Simulation summary

Li2Mg2O3 (space group R-3m) by DFT (r2SCAN) => bulk modulus B_0 129 GPa
NaBC (space group P6_3/mmc) by DFT (r2SCAN) => bulk modulus B_0 143 GPa
Na2Ca9Sn3O4 (space group Cmmm) by r2SCAN+rVV10 => bulk modulus B_0 58 GPa
Ta5Nb4Mo3B4C8 (space group Amm2) by DFT (r2SCAN) => bulk modulus B_0 317 GPa
La4SbO4Cl2 (space group I4/mmm) by r2SCAN+rVV10 => bulk modulus B_0 74 GPa
Ra4Nb6O13 (space group I4/mmm) by DFT (PBEsol) => bulk modulus B_0 152 GPa
TiTa2O7 (space group Ima2) by DFT (r2SCAN) => bulk modulus B_0 176 GPa
Ta3Al2C (space group P4_132) by DFT (r2SCAN) => bulk modulus B_0 219 GPa
KTa2Mo2Si8N16 (space group Cmcm) by DFT (r2SCAN) => bulk modulus B_0 98 GPa
Ge11Se20F4 (space group P-4) by r2SCAN+rVV10 => bulk modulus B_0 19 GPa
Cs3Mo2O8 (space group C2/c) by r2SCAN+U => bulk modulus B_0 19 GPa
Mn2Fe5O2N6 (space group R3m) by DFT (r2SCAN) => bulk modulus B_0 110 GPa
LiYGe (space group Pnma) by DFT (r2SCAN) => bulk modulus B_0 61 GPa
Na2La14Ge7Te8 (space group C2/m) by DFT (r2SCAN) => bulk modulus B_0 46 GPa
Ca12Ga8Al3Si12AsN36 (space group P1) by DFT (r2SCAN) => bulk modulus B_0 170 GPa
YBiO4 (space group P2/c) by DFT (r2SCAN) => bulk modulus B_0 134 GPa